Q: What does PET-MAD-S 1.6 (machine-learned potential) give for La2Pd4PtAu3Ag2 [Pm]?
A: The incompressibility is 105 GPa.

Task: estimate the PBEsol result for CuMg2AlS4 [I-42m].
Answer: atomic volume 20 Å³/atom